Calculated properties

Compound  Symmetry  System  Method  Remark  Result
CaMn2Ge2  I4/mmm  (100) slab, 5.9 Å film  DFT-PBEsol  -  D(E) averaged from about 0.2 eV below to about 0.2 eV above E_F 0.666 states/eV per atom; spin polarization ratio near the Fermi energy -30.50 %; highest spin magnetic moment among all atomic sites 2.838 μB
TaMoS4  Cm  ultrathin sheet, 1 layer  PBE+D3(BJ)  -  D(E) averaged from about 0.2 eV below to about 0.2 eV above E_F 0.473 states/eV per atom
Y2In  P6_3/mmc  (10-10) slab, 4.6 Å film  DFT-PBE  -  D(E) averaged from about 0.2 eV below to about 0.2 eV above E_F 1.104 states/eV per atom
L11 NiCu  R-3m  (10-10) surface, 5.0 Å film  DFT-PBEsol  -  D(E) averaged from about 0.2 eV below to about 0.2 eV above E_F 1.122 states/eV per atom; highest spin magnetic moment among all atomic sites 0.636 μB
CuSn4  Ccce  (110) slab, 8.3 Å film  DFT-PBE  -  D(E) averaged from about 0.2 eV below to about 0.2 eV above E_F 0.399 states/eV per atom
HfTe2  P-3m1  ultrathin sheet, 5 layers  DFT-PBEsol  -  D(E) averaged from about 0.2 eV below to about 0.2 eV above E_F 0.287 states/eV per atom
PdAu  R-3m  (10-10) slab, 4.9 Å film  revPBE  doubtful  D(E) averaged from about 0.2 eV below to about 0.2 eV above E_F 0.896 states/eV per atom
Li3Ag2  P4/mmm  (110) slab, 6.7 Å film  DFT (r2SCAN)  doubtful  D(E) averaged from about 0.2 eV below to about 0.2 eV above E_F 0.341 states/eV per atom
B20 NiSi  P2_13  (001) slab, 8.9 Å film  DFT-PBEsol  -  D(E) averaged from about 0.2 eV below to about 0.2 eV above E_F 0.328 states/eV per atom
rocksalt LuBi  -  -  DFT (LDA)  -  D(E) averaged from about 0.2 eV below to about 0.2 eV above E_F 0.152 states/eV per atom; average electron speed at the Fermi level 7.514 10⁵ m/s
TaW2N3  P-6m2  (11-20) slab, 5.8 Å film  rev-vdW-DF2  -  D(E) averaged from about 0.2 eV below to about 0.2 eV above E_F 0.467 states/eV per atom
Be2B  -  (111) film, about 11 Å thick  DFT-PBEsol  -  D(E) averaged from about 0.2 eV below to about 0.2 eV above E_F 0.318 states/eV per atom